With HSE06, we obtain for Cd4Te2SeS (space group I-4, tetragonal) (carriers: holes) a smallest principal hole effective mass (HSE06) of 0.48 m₀, a HSE06 hole effective mass along the heaviest direction of 0.80 m₀, an assured HSE06 hole DOS effective mass of 0.58 m₀, a hole Fermi surface complexity factor (HSE06) of 0.8, an assured hole Fermi surface complexity factor (HSE06) of 0.8 and a minimum same-k energy spacing between the topmost valence band and the next near the valence band maximum in HSE06 of 0.03 eV.